First-principles data

compound  space group  case  theory  remark  result
InGa<sub>4</sub>BP<sub>6</sub>  P3m1, #156  -  GFN1-xTB (tight binding)  -  bulk modulus B<sub>0</sub> 79 GPa
Co<sub>2</sub>PtNi  I4/mmm, #139  -  LDA (VWN)  -  net spin moment 1.1 μB per atom
Zr<sub>3</sub>PtAl<sub>3</sub>Ge<sub>2</sub>  P-62m, #189  -  HSE12s  -  theoretical energy band gap 0.0 eV
Sc<sub>2</sub>O  Fddd, #70  -  HSE06 hybrid DFT  -  mean atomic volume 15 Å³ per atom
ZrPt<sub>2</sub>Zn  P4/mmm, #123  -  HSE12s  -  Debye temperature derived from elastic moduli 284.1 K
SrY<sub>2</sub>F<sub>8</sub>  C2/m, #12  -  HSE06+BSE  -  binding energy of the first direct exciton 1.690 eV; E<sub>opt</sub> (first bright exciton) 7.793 eV; refractive index at 589 nm including excitonic effects 1.634
HgHfF6  R-3  -  HSE06 hybrid DFT  -  conduction-band effective mass 0.70 mₑ
Sr<sub>5</sub>CaMg<sub>2</sub>Ag<sub>4</sub>  I4/mmm, #139  same cell size and shape as BaSr<sub>5</sub>Mg<sub>2</sub>Ag<sub>4</sub>  DFT (PBEsol)  -  average nearest-neighbour interatomic distance 3.383 Å; mean bond length between the Ca site and its 14 nearest neighbours 3.541 Å
LaCu<sub>2</sub>GaGe  I4mm, #107  -  DFT (PBEsol)  -  formation energy from the elements -0.5 eV atom⁻¹
MgBe<sub>3</sub>S<sub>2</sub>Te<sub>2</sub>  R3m, #160  -  DFT (PBEsol)  -  bulk modulus B<sub>0</sub> 61 GPa
RuW<sub>2</sub>C<sub>2</sub>N  Amm2, #38  -  HISS  -  mean atomic volume 10 Å³ per atom
V<sub>5</sub>Fe  P4/mmm, #123  -  MS2  -  density of states within about 0.2 eV of the Fermi energy 0.984 states/eV per atom
Nb<sub>2</sub>W<sub>3</sub>Mo<sub>4</sub>  P-3m1, #164  +0.5% equibiaxial strain in (0001)  r2SCAN meta-GGA  -  unit-cell edge length a 4.514 Å; lattice parameter c 8.289 Å; volumetric mass density 12.73 g/cm^3; average nearest-neighbour interatomic distance 2.732 Å; shortest W–neighbor distance in the first coordination shell 2.725 Å; longest W–X distance (X = first-shell neighbor) 3.191 Å
Ta4Zr2C3  P31m  -  SevenNet-l3i5 (machine-learned potential)  -  mean atomic volume 15 Å³ per atom
Ga<sub>3</sub>N<sub>2</sub>As  P3m1, #156  +1% equibiaxial strain in (10-10)  mBEEF  -  density of states within about 0.4 eV of the Fermi energy 0.086 states/eV per atom
Be<sub>3</sub>Hg<sub>2</sub>ZnS<sub>6</sub>  P3m1, #156  -  DFT (PBEsol)  -  mean atomic volume 18 Å³ per atom
MoNi<sub>2</sub>Al  P4/mmm, #123  -  HSE06 hybrid DFT  -  density of states within about 0.2 eV of the Fermi energy 0.598 states/eV per atom; mean Fermi velocity ⟨v<sub>F</sub>⟩ 4.519 10⁵ m/s; modulus of rigidity (Hill average) 99.32 GPa; Hill-averaged Young's modulus 258.5 GPa; stiffness matrix element C11 348.2 GPa; stiffness matrix element C12 140.2 GPa
HfSeH<sub>2</sub>  R3m, #160  -  HSE06 hybrid DFT  without LO-TO splitting  highest Γ-point phonon frequency 1418 1/cm
alpha-Hf  -  +1% (10-10) biaxial strain, out-of-plane dimension fixed  r2SCAN meta-GGA  without LO-TO splitting  highest Γ-point phonon frequency 87 1/cm
Ga2AlBP4  R3m  -0.75% biaxial strain in the (11-20) plane  DFT (PBEsol)  -  theoretical min. direct gap 0.805 eV
Mg<sub>2</sub>CuIn  Cmmm, #65  -  r2SCAN meta-GGA  -  volumetric mass density 4.978 g/cm^3; average nearest-neighbour interatomic distance 2.925 Å; unit-cell edge length a 6.109 Å; unit-cell edge length b 7.390 Å; lattice parameter c 3.354 Å; mean bond length between the Cu site and its 14 nearest neighbours 3.115 Å
triclinic MgAl2SeSTe2  #1  -  r2SCAN meta-GGA  -  mean atomic volume 28 Å³ per atom
MgTiN<sub>2</sub>  I4<sub>1</sub>/amd, #141  same cell size and shape as MgTaN<sub>2</sub>  r2SCAN meta-GGA  -  lowest ω<sub>opt</sub>(Γ) (< 0 if imaginary) -224.0 1/cm
Mg<sub>2</sub>CdZnSe<sub>2</sub>S<sub>2</sub>  Amm2, #38  -  AM05  -  formation energy from the elements -0.9 eV atom⁻¹
InGa3P3As  Amm2  -1% uniaxial strain along [001]  GFN1-xTB (tight binding)  without LO-TO splitting  highest Γ-point phonon frequency 339 1/cm
Hf<sub>2</sub>CN<sub>4</sub>  P-3m1, #164  under uniaxial strain of -1% in the [0001] direction  vdW-DF-cx  -  mean atomic volume 12 Å³ per atom
HgZnSSe  R3m, #160  -  DFT (PBEsol)  -  mean atomic volume 24 Å³ per atom
SnGe<sub>4</sub>  Imma, #74  +2.4% equibiaxial strain in (100)  HSE06 hybrid DFT  -  theoretical energy band gap 0.0 eV
Zr<sub>4</sub>N  Pm-3m, #221  -  DFT-LDA  -  mean atomic volume 18 Å³ per atom
CaSnCl<sub>4</sub>  C2/m, #12  -  OFR2  doubtful  hole effective mass (harmonic mean over directions) 1.159 mₑ
Mg2LuAs2  P-3m1  on the lattice of Mg2LaAs2  DFT (PBEsol)  -  average nearest-neighbour interatomic distance 2.734 Å; mean bond length between the Lu site and its 6 nearest neighbours 3.028 Å
Ni<sub>3</sub>Au<sub>3</sub>Pd<sub>2</sub>  C222, #21  -  r2SCAN meta-GGA  -  mean atomic volume 15 Å³ per atom